{"formula": "Y2RhPt9", "sg": "P4/mmm", "xc": "r²SCAN", "E_form [eV/atom]": -0.67}
{"formula": "monoclinic Bi2KRb3O5", "sg": "Cm", "xc": "r²SCAN", "E_form [eV/atom]": -1.45}
{"formula": "monoclinic Co2LiP3O10", "sg": "P21/m", "xc": "r2SCAN+U", "E_form [eV/atom]": -2.27}
{"formula": "K2CaCdAs2", "sg": "P-4m2", "xc": "r2SCAN+rVV10", "E_form [eV/atom]": -0.84}
{"formula": "Y2Co4AlGe3", "sg": "P-4m2", "xc": "r²SCAN", "E_form [eV/atom]": -0.48}
{"formula": "monoclinic MnAg3I2F6", "sg": "C2/m", "xc": "r2SCAN+U", "E_form [eV/atom]": -1.52}
{"formula": "orthorhombic Li3AsSe4", "sg": "Pmn21", "xc": "r²SCAN", "E_form [eV/atom]": -0.84}
{"formula": "monoclinic TiSbS4", "sg": "C2/m", "xc": "r2SCAN+rVV10", "E_form [eV/atom]": -0.84}
{"formula": "monoclinic La6P5S", "sg": "C2/m", "xc": "r2SCAN+rVV10", "E_form [eV/atom]": -1.97}
{"formula": "URh6Si4", "sg": "P-6m2", "xc": "r²SCAN", "E_form [eV/atom]": -0.96}
{"formula": "K3NaAu2As2", "sg": "Pm", "xc": "r2SCAN+rVV10", "E_form [eV/atom]": -0.57}
{"formula": "FrBi(SeO4)2", "sg": "R-3", "xc": "r²SCAN", "E_form [eV/atom]": -1.10}
{"formula": "orthorhombic Cu2RbH3", "sg": "Cmcm", "xc": "r²SCAN", "E_form [eV/atom]": -0.09}
{"formula": "rhombohedral PuCdAg2O6", "sg": "R-3", "xc": "r²SCAN", "E_form [eV/atom]": -1.30}
{"formula": "tetragonal IrNiCaP2", "sg": "I-4m2", "xc": "r²SCAN", "E_form [eV/atom]": -0.85}
{"formula": "triclinic MoFeMg2O6", "sg": "P1", "xc": "r2SCAN+U", "E_form [eV/atom]": -2.30}
{"formula": "Mg3Cu4Ga2", "sg": "C2/m", "xc": "r²SCAN", "E_form [eV/atom]": -0.14}
{"formula": "orthorhombic Ag4LaSi2", "sg": "Cmmm", "xc": "r²SCAN", "E_form [eV/atom]": -0.31}
{"formula": "tetragonal PtPdCaGe2", "sg": "I-4m2", "xc": "r²SCAN", "E_form [eV/atom]": -0.77}
{"formula": "tetragonal GaAg2La3", "sg": "P4/mmm", "xc": "r²SCAN", "E_form [eV/atom]": -0.39}
{"formula": "monoclinic Ga2CoCl8", "sg": "C2/c", "xc": "r2SCAN+U+rVV10", "E_form [eV/atom]": -1.24}
{"formula": "triclinic C9H15NOS", "sg": "P-1", "xc": "r2SCAN+rVV10", "E_form [eV/atom]": -0.15}
{"formula": "monoclinic BiRaBS4", "sg": "C2/m", "xc": "r2SCAN+rVV10", "E_form [eV/atom]": -1.10}
{"formula": "tetragonal FeMnCuTe4", "sg": "P4122", "xc": "r²SCAN", "E_form [eV/atom]": -0.21}